| Formula | Symmetry | Case | Theory | Remark | CBM depth below vacuum [eV] | expt. |
|---|---|---|---|---|---|---|
| tetragonal GeO2(110) | - | 9.4 Å slab | revPBE+D3(BJ) | - | 6.05 | - |
| In2PSb(11-20) | No. 160 | 6.7 Å slab | PBEsol | - | 4.44 | - |
| Al2CS(11-20) | No. 156 | 8.6 Å slab | r2SCAN+D3(BJ) | - | 3.18 | - |
| layered hexagonal AlN(0001) | - | 18.8 Å slab | LDA | - | 2.25 | AlN (phase not stated): electron affinity = 1.9 eV (clean surface, approximate) |
| InSbTe3 | No. 160 | two-dimensional structure, 1-layer-thick film | PBEsol+D3(BJ) | doubtful | 4.60 | - |
| Cs2GeCl6 | - | film with its surfaces parallel to the (111) planes, ca. 11 Å thick | HSE06 | - | 3.84 | - |
| ZnCd2Hg3S3Te3(010) | No. 8 | 19.5 Å slab | r2SCAN+rVV10 | - | 5.03 | - |
| CuPt-type InGaAs2(11-20) | - | 6.3 Å slab | r2SCAN | - | 4.53 | - |
| SiGe | R-3m | (11-20) surface, 3.9 Å film, hydrogen-capped | PBE | - | 2.86 | - |
| ZnGeN2(010) | No. 14 | 15.9 Å slab | r2SCAN | - | 4.23 | - |
| beta-Si3N4(0001) | No. 176 | 4.4 Å slab | vdW-DF-C09 | - | 4.69 | Si3N4 (amorphous): electron affinity = 2.1 eV |
| GaAlPSb(11-20) | No. 156 | 8.3 Å slab | HSE06 | - | 3.61 | - |
| Sb2S3 | No. 12 | two-dimensional structure, 2-layer-thick film | PBE+D3(BJ) | - | 4.79 | - |
| HfSSe | - | neutral selenium-on-sulfur antisite (site 1 of 3) in a sheet, supercell of 27 atoms | HSE06 | - | 4.74 | - |
| orthorhombic MgSiN2(100) | - | 5.3 Å slab | PBEsol | - | 2.50 | - |
| zinc-blende AlP(110) | No. 216 | 11.7 Å slab | PBE | - | 4.43 | - |
| ZrSiO4 | - | film with its surfaces parallel to the (110) planes, t ≈ 9 Å, outermost O atoms replaced with Se | PBEsol | - | 4.14 | - |
| BaCP2 | R-3m | (10-10) surface, 4.5 Å film | PBE | - | 2.73 | - |
| GaTeCl | No. 58 | two-dimensional structure, 1-layer-thick film | PBEsol+D3(BJ) | - | 3.95 | - |
| InGaSTe | Pmn21 | (100) surface, 6.1 Å film | LDA | - | 4.88 | - |
| GaAlN2(11-20) | No. 156 | 9.5 Å slab | LDA | - | 3.89 | - |
| B2AsSb(11-20) | No. 160 | 3.5 Å slab | r2SCAN | - | 4.04 | - |
| β-GaS | P63/mmc | sheet, 1 layer | PBE+D3(BJ) | - | 3.69 | - |
| Hf2N2O(101) | No. 139 | 11.2 Å slab | r2SCAN | - | 2.42 | - |